Simulation summary

1. YLuAl4C4 (P4/m): PBEsol density of states within about 0.2 eV of the Fermi level 0.287 states/eV per atom
2. Ga$_{2}$NSb (#160): PBE density of states within about 0.2 eV of the Fermi level 0.320 states/eV per atom, mean Fermi velocity 5.223 10⁵ m/s
3. PtAg (P4/mmm): LDA density of states within about 0.2 eV of the Fermi level 0.639 states/eV per atom
4. HfTi$_{2}$VSi$_{4}$ (#47): r2SCAN density of states within about 0.2 eV of the Fermi level 0.542 states/eV per atom
5. TiTaMo$_{4}$ (#10), under biaxial strain of -0.75% in the (001) plane: LAK density of states within about 0.2 eV of the Fermi level 0.803 states/eV per atom
6. YPdZnAl (#216): PBE density of states within about 0.2 eV of the Fermi level 0.416 states/eV per atom, mean Fermi velocity 5.969 10⁵ m/s, shear modulus (Hill average) 14.15 GPa, Young's modulus (Hill average) 40.40 GPa, elastic constant C11 117.2 GPa, elastic constant C12 80.64 GPa
7. BiAlSb2Te6 (R3m): optB88-vdW density of states within about 0.2 eV of the Fermi level 0.035 states/eV per atom
8. CaCrMoO6 (P312): LAK density of states within about 0.2 eV of the Fermi level 0.428 states/eV per atom, spin polarisation near the Fermi level 100 %, largest spin moment on one atom 2.123 μB
9. FeNiB$_{2}$ (#38), ε_[010] = -2%, uniaxial: PBEsol density of states within about 0.2 eV of the Fermi level 0.458 states/eV per atom, mean Fermi velocity 2.814 10⁵ m/s, spin polarisation near the Fermi level 5.92 %, largest spin moment on one atom 0.711 μB, energy relative to the unstrained cell 2.261 meV/atom, uniaxial stress, positive in tension -4.445 GPa
10. Hf2W3N5 (R-3m), on the lattice of Hf2Nb3N5: PBE (remark: doubtful) density of states within about 0.2 eV of the Fermi level 0.456 states/eV per atom
11. Ti$_{2}$VTa$_{2}$C$_{5}$ (#166), (0001) in-plane biaxial strain of +3%, no out-of-plane cell relaxation: PBEsol density of states within about 0.2 eV of the Fermi level 0.385 states/eV per atom
12. WMo2 (Fmmm): r2SCAN density of states within about 0.2 eV of the Fermi level 0.518 states/eV per atom, mean Fermi velocity 7.486 10⁵ m/s
13. WTaIrPt (#25), at 4 GPa: PBE density of states within about 0.2 eV of the Fermi level 0.676 states/eV per atom, mean Fermi velocity 4.145 10⁵ m/s
14. Cu$_{2}$HfVO$_{4}$ (#123): WC density of states within about 0.2 eV of the Fermi level 0.338 states/eV per atom, spin polarisation near the Fermi level 33.86 %, largest spin moment on one atom 1.956 μB
15. TaNbTe4 (P-6m2), +2% biaxial strain in the (0001) plane: LDA density of states within about 0.2 eV of the Fermi level 1.004 states/eV per atom
16. niobium gallium carbide MAX phase, cell parameters taken from Nb$_{2}$AlC: PBE density of states within about 0.2 eV of the Fermi level 0.436 states/eV per atom
17. InAu$_{3}$ (#225): WC density of states within about 0.2 eV of the Fermi level 0.283 states/eV per atom
18. Pt3Al (Pm-3m): r2SCAN density of states within about 0.2 eV of the Fermi level 0.654 states/eV per atom, mean Fermi velocity 4.062 10⁵ m/s
19. FeCoNi$_{2}$ (#216): vdW-DF-C09 density of states within about 0.2 eV of the Fermi level 1.124 states/eV per atom, mean Fermi velocity 2.222 10⁵ m/s, spin polarisation near the Fermi level -65.39 %, largest spin moment on one atom 2.678 μB
20. Re$_{2}$Si (#139): SCAN density of states within about 0.2 eV of the Fermi level 0.375 states/eV per atom, mean Fermi velocity 6.942 10⁵ m/s
21. Sn$_{3}$Ge$_{3}$Si$_{4}$ (#44), under biaxial strain of +0.75% in the (001) plane: PBEsol density of states within about 0.2 eV of the Fermi level 0.068 states/eV per atom, energy relative to the unstrained cell 0.908 meV/atom, mean in-plane stress, positive in tension 0.787 GPa
22. TiGe (#194), from an initial WZ structure: PBEsol density of states within about 0.2 eV of the Fermi level 0.272 states/eV per atom, mean Fermi velocity 3.207 10⁵ m/s, energy relative to the P63/mmc structure 0.34 meV/atom
23. CdAc$_{4}$HgGe$_{2}$ (#166): r2SCAN density of states within about 0.2 eV of the Fermi level 0.846 states/eV per atom
24. hcp aluminum, under biaxial strain of +0.5% in the (0001) plane: r2SCAN density of states within about 0.2 eV of the Fermi level 0.385 states/eV per atom, mean Fermi velocity 15.28 10⁵ m/s